Calculations on the elementary step HCHO* → HCO* + H* on CH-covered Ir(111) with 3.9 preadsorbed CH per nm² (lateral cell area: 1.03 nm²) with harmonic transition-state theory on optB88-vdW//rev-vdW-DF2 (remark: the same calculation in rev-vdW-DF2 missed its lab check on clean surfaces' barriers; any barrier to entering the layer is left out; the saddle is mainly another motion than the bond's breaking) yield a log10 of the reactive sticking coefficient at 300 °C, neglecting site blocking by the layer of -0.1.

Calculations on the bond scission of adsorbed BH2OH that gives BHOH* and H* on ruthenium (0001) with harmonic transition-state theory on r²SCAN+rVV10//rev-vdW-DF2 (remark: the same calculation in rev-vdW-DF2 missed its lab check on barriers) yield a log10 of the reaction probability per incident gas molecule at 300 °C of 0.0.

Calculations on the dissociation of adsorbed CH3CH2OH into adsorbed CH3CH2O and H on F-precovered Mo(110) (10.7 F atoms per nm²) (lateral cell area: 1.12 nm²) with harmonic transition-state theory on RPBE//rev-vdW-DF2 (remark: the layer has a lower arrangement that the search missed; the barrier may be too high, as the path starts above the reactants' lowest state; any barrier to entering the layer is left out) yield a log10 of the reactive sticking coefficient at 300 °C, neglecting site blocking by the layer of -7.5.

With harmonic transition-state theory on r²SCAN+rVV10//rev-vdW-DF2, we obtain for SiI3N(C(CH3)(NCH3))(CH3)* → Me-amd* + SiI3* on Si-terminated RhSi(011) (MnP-type, b < a < c) (Me-amd: N,N'-dimethylacetamidinate) (remark: the same calculation in rev-vdW-DF2 missed its lab check on barriers; only an estimate, as no saddle converged; a reactant or product has no intact minimum; further bonds break past the saddle) a log10 of the reaction probability per incident gas molecule at 300 °C of -0.1.

With harmonic transition-state theory on rev-vdW-DF2, we obtain for the reaction Rh(acac)3* → Rh(CH3C(O)CHC(CH2)O)(acac)2* + H* on Rh(111) precovered with 5.7 CO per nm² (1.57 nm² cell, acac: acetylacetonate) (remark: this method missed its lab check on clean surfaces' barriers; any barrier to entering the layer is left out; may be too fast, as any rise to the separated fragments isn't counted) a log10 of the reactive sticking coefficient at 300 °C, neglecting site blocking by the layer of 0.0.

With harmonic transition-state theory on optB88-vdW//rev-vdW-DF2, we obtain for *AlHI2 → *AlHI + *I on the Al/Ir-terminated IrAl(110) facet (remark: the same calculation in rev-vdW-DF2 missed its lab check on barriers; the barrier may be too low, as DFT didn't follow the whole path) a log10 of the reaction probability per incident gas molecule at 300 °C of 0.0.

With harmonic transition-state theory on RPBE//rev-vdW-DF2, we obtain for the SiFI3(a) → SiI3(a) + F(a) step on the C49-TiSi2(021) slab terminated by Si (bulk cell with a < c < b) (remark: the path may rise further; only an estimate, as no saddle converged) a log10 of the reaction probability per incident gas molecule at 300 °C of -9.7.

Calculations on the reaction Si3H8* → SiH3SiH2* + SiH3* on Si-terminated tetragonal MoSi2(112) precovered with 16.9 Si per nm² (lateral cell area: 1.24 nm²) with harmonic transition-state theory on RPBE//rev-vdW-DF2 (remark: the layer has a lower arrangement that the search missed; the surface itself rearranges; counts from the reactant's rearranged layer) yield a log10 of the reaction probability per incident gas molecule at 300 °C of -15.6.